DFT results

crystal & case & theory & remark & result \\
\hline
SiO$_{2}$ glass of ordinary density modelled by the bond-switching method & reaction Si-O + H2O → Si-OH + H-O of one molecule with one Si-O bond, single typical site: bond length 1.6 Å, Si under attack with 4 O neighbors, departing O with 2 Si neighbors and a bond angle of 156° & rev-vdW-DF2 on r²SCAN+rVV10 geometries & barely checked against measurements; the glass is a bond-switching model; probably about 0.2 eV too low, to judge by coupled cluster on molecules & barrier height ΔE‡ relative to the infinitely separated molecule and glass 1.50 eV; activation energy relative to the molecule's lowest-energy state next to the bond 1.92 eV \\
bare Ru(0001) surface & reaction Hf(OtBu)4 → Hf(OtBu)3* + OtBu* (Hf(OtBu)4 = tetrakis(tert-butoxo)hafnium) at a full inhibitor layer of (dimethylamino)trimethylsilane (bound by SiMe3(NMe2) → SiC5H14N* + ½ H2; 1.9 per nm²), 1.57 nm² surface unit cell & optB88-vdW//r²SCAN+rVV10 & not checked against measurements; from a constrained structure, not a true saddle; the inhibitors move aside, over an unknown barrier & E$_{TS}$ − E(separated reactants) 2.14 eV; activation barrier from the adsorbed state 2.93 eV; E$_{TS}$(inhibited) − E$_{TS}$(uninhibited), each at its best site 4.06 eV \\
bare W(110) & reaction Hf(MeCp)2Me(OMe) → C14H19HfO* + H* (by C-H scission; Hf(MeCp)2Me(OMe) = methoxo(methyl)bis(methylcyclopentadienyl)hafnium) at a full inhibitor layer of bis(dimethylamino)dimethylsilane (bound by SiMe2(NMe2)2 → SiC4H12N* + C2H6N*; 1.3 per nm²), 1.48 nm² cell & rev-vdW-DF2//r²SCAN+rVV10 & not checked against measurements; the inhibitors move aside, over an unknown barrier & E$_{TS}$ − E(separated reactants) 0.67 eV; activation barrier from the adsorbed state 1.35 eV; E$_{TS}$(inhibited) − E$_{TS}$(uninhibited), each at its best site 3.07 eV; reaction energy to the adsorbed products, relative to the separated reactants -0.23 eV \\
amorphous Al$_{2}$O$_{3}$ surface bearing 7.2 OH groups per nm² & reaction O-H* + Ru(tmm)(CO)3 → O-Ru(CO)3(tmm·H)* (Ru(tmm)(CO)3 = tricarbonyl(trimethylenemethane)ruthenium) at a full inhibitor layer of aniline (bound by aniline + OH* → C6H6N* + H2O; 4.5 per nm²), less one molecule per cell,, 1.11 nm² surface unit cell & ωB97M-V//r²SCAN+rVV10 & not checked against measurements; a surface atom is drawn up, over an unknown barrier; from a constrained structure, not a true saddle; one patch of a glass that a learned potential made; the slab has a lower form & E$_{TS}$ − E(separated reactants) 3.26 eV; activation barrier from the adsorbed state 3.82 eV; E$_{TS}$(inhibited) − E$_{TS}$(uninhibited), each at its best site 2.61 eV \\
a-Si$_{3}$N$_{4}$ with 4.3 NH$_{2}$/nm² and 4.3 NH/nm² & reaction N-H* + HfI4 → N-HfI3* + HI at a full inhibitor layer of acetic acid (bound by AcOH + NH2* → C2H3O2* + NH3; 4.3 per nm²), less one molecule per cell,, 1.16 nm² surface unit cell & ωB97M-V//r²SCAN+rVV10 & not checked against measurements; its edge-sharing tetrahedra may be unusually reactive; one patch of a glass that a learned potential made; the slab has a lower form & E$_{TS}$ − E(separated reactants) -0.43 eV; activation barrier from the adsorbed state 1.82 eV; E$_{TS}$(inhibited) − E$_{TS}$(uninhibited), each at its best site 1.10 eV; ΔE$_{rxn}$ (separated reactants → separated products) -0.91 eV \\
pristine TiN(100) & reaction [C4H7O]* + Ru(EtCp)2 → EtCp* + [C4H7O]Ru(EtCp)* (Ru(EtCp)2 = bis(ethylcyclopentadienyl)ruthenium) at a full inhibitor layer of butanal (bound by butanal → C4H7O* + ½ H2; 5.6 per nm²), 1.78 nm² surface unit cell & rev-vdW-DF2//r²SCAN+rVV10 & not checked against measurements; a structure isn't fully relaxed; from a constrained structure, not a true saddle & E$_{TS}$ − E(separated reactants) 7.21 eV; activation barrier from the adsorbed state 7.88 eV \\
amorphous HfO$_{2}$ surface bearing 6.7 OH groups per nm² & reaction Hf(NMe2)4 → HfC8H24N4(H)* (in which the surface's O-H bond parts, with what it took from the surface in brackets; Hf(NMe2)4 = tetrakis(dimethylamido)hafnium) at a full inhibitor layer of methoxytrimethylsilane (bound by SiMe3(OMe) + H* → SiC3H9* + CH4O; 2.5 per nm²), 1.19 nm² surface unit cell & rev-vdW-DF2//r²SCAN+rVV10 & not checked against measurements; an unconfirmed saddle; one patch of a glass that a learned potential made & E$_{TS}$ − E(separated reactants) -0.32 eV; activation barrier from the adsorbed state 0.38 eV; E$_{TS}$(inhibited) − E$_{TS}$(uninhibited), each at its best site 1.55 eV \\